Calculated properties

At the DFT (r2SCAN) level, H interstitial in amorphous In-Ti-O (In:Ti = 5:1) (155-atom model no. 5) (remark: a learned potential made the glass; the activation energy is too high, to judge by measurements on In-Ga-Zn oxides) shows a percolation barrier for migration, referenced to the deepest site, charge +1 of 1.32 eV.
According to RPBE//r2SCAN+rVV10, the etch step ClF3(g) → ClF2 (on 1 O) + F (on 1 Sn) (ClF3 breaking its Cl-F bond) on pristine rutile SnO2(110) (cell area 1.29 nm²) (remark: not checked against measurements; sensitive to the slab's thickness) has an adsorption energy ΔE_ads of the unreacted species (more negative = more strongly bound) of -0.17 eV and a ΔE (separated reactants → product) of -1.33 eV.
At the optB88-vdW//rev-vdW-DF2 level, COOH adsorbed on Mo(321) precovered with 1.2 PhEt per nm² (1.67 nm² cell, PhEt: ethylbenzene) (remark: the same calculation in rev-vdW-DF2 missed its lab check on clean surfaces; the clean surface's cell may differ in width) shows a shift in adsorption energy vs. the clean surface (positive if weaker) of -0.08 eV.
At the ωB97X-D3(BJ) level, the reactant complex of the gas-phase silylation Co(acac)2 + SiHCl3 → Co(SiCl3)(acac) + Hacac (quartet; Hacac: acetylacetone (enol), acac: acetylacetonate) shows a S_rel (298 K, 1 bar, separated reactants as zero) of -156.3 J/(mol K), a Σq_Hirshfeld (atoms of reactant 1) of 0.00 e and a total spin population on the atoms of the first reactant of 2.99.
At the DFT (r2SCAN) level, a free-standing 0.65 nm thick (0001) film of Os (P63/mmc) (3 atomic layers, with 7.7 F atoms/nm² adsorbed in an ordered layer on the top face, 300 K, current along [11-20]) (remark: not checked against measurements) shows a width-normalised Sharvin conductance GSh/W of 8.49 G₀/nm, a conductance per unit cross-section in the ballistic limit of 1.01 ×10¹⁵ S/m², a ballistic conductance per unit area normalised by its bulk value of 0.864, a σ/σ_bulk (same constant τ) of 0.772 and a G_bal/G_bal,clean along the same crystal direction of 0.687.
According to binary-encounter-Bethe (BEB) theory on G0W0 levels//ωB97X-D3(BJ), gaseous GaF(OH) (name: fluoro(hydroxo)gallium) (remark: not checked against measurements) has an energy of the electron-impact ionisation cross-section maximum of 100 eV.
At the HSE06 on r2SCAN geometries level, an O atom (bonded to 1 Ga and 2 Zn; 1.74 Å from the defect) at interstitial H (charge -1; as a hydroxyl; nearest metals Zn at 2.5 Å, Zn at 2.6 Å, Ga at 2.6 Å, Zn at 2.7 Å and Zn at 3.0 Å) in In-Ga-Zn oxide (amorphous, 5:1:6 metal atomic ratio) (remark: such values missed their lab check; a learned potential made the glass; it may ionize in a larger cell; metals trap two of the electrons, and in HSE06 such forms are almost never as stable as charge +1; includes a lasting rearrangement of the glass) shows a C_Q(¹⁷O) of 4.38 MHz.
At the RPBE on r2SCAN geometries level, a substitutional Ag impurity at the Si site in IrSi (Pnma) (element-rich limits at μi = μi(pure element) or where a vacancy formation energy reaches zero, other compounds neglected) (remark: not checked against measurements) shows a defect formation energy of dissolved Ag, Ir-rich chemical potentials, bulk Ag reference of 2.09 eV and a defect formation energy of dissolved Ag, Si-rich chemical potentials, bulk Ag reference of 3.42 eV.
According to harmonic transition-state theory on RPBE//rev-vdW-DF2, the reaction Rh(hfac)(CO)2* → Rh(hfac)(CO)* + CO* on Rh(211) precovered with 10.1 H per nm² (1.78 nm² cell, hfac: hexafluoroacetylacetonate) (remark: may be too fast, as any rise to the separated fragments isn't counted; the reactant is unbound in this method, so this means little) has a log10(kf/s⁻¹) at 200 °C of 12.4, a log10(kf/s⁻¹) at 300 °C of 12.5 and a log10(kf/s⁻¹) at 400 °C of 12.6.
According to dielectric-dependent r2SCAN hybrid on r2SCAN geometries, Cr on Si's site at the C core of the basal 30° Shockley partial in SiC (P63mc) (4H polytype, Burgers vector 1/3⟨1-100⟩, line along ⟨11-20⟩, glide plane (0001), core structure: glide set, with its core atoms paired along the line, one defect per 12.3 Å of line) (remark: the same calculation in r2SCAN missed its lab check in Si) has a segregation energy from the bulk (charge state 0) to the dislocation core (charge state -1), Fermi level at mid-gap, sign chosen so that positive means attraction of 0.58 eV.
According to ωB97M-V/SMD//B3LYP-D4, the aqueous cleavage of the Zr-O bond of Zr(OSiH3)2(OH)-OSiH3 (a cluster model of a silicate of Zr) by HF2⁻ (3 further explicit waters, etchant at 1 mol/L, a path on which the metal first binds the new group) (remark: this method missed its lab check; the change with temperature is unreliable; another path, with a much lower barrier, may be taken instead; the metal has fewer neighbors than in many solids, so may react far more easily than its film; the metal may hold too few waters; ωB97M-V's barriers on metals are below measured ones; forms with a further bridge, which can be much lower, were left out) has a largest free energy barrier at 80 °C measured from the reactants or any preceding minimum of 59.2 kJ/mol and a log10 of the reaction rate per bond in 1/s from the Eyring equation at 80 °C with 1 M etchant of 4.1.
At the optB88-vdW//rev-vdW-DF2 level, the reaction Ru(CH2CHCHCH2)(PhEt)(g) → Ru(s) + cyclo[C(CHCH2)CHCHCHCHCH](g) + 2 C2H4(g) (PhEt: ethylbenzene) (remark: this method missed its lab check, putting depositions too far uphill) shows a reaction energy from total electronic energies of 0.39 eV, a ΔrG at 200 °C, pi = 1 bar for every gas of -1.43 eV, a ΔrG at 300 °C, pi = 1 bar for every gas of -1.78 eV and a ΔrG at 400 °C, pi = 1 bar for every gas of -2.13 eV.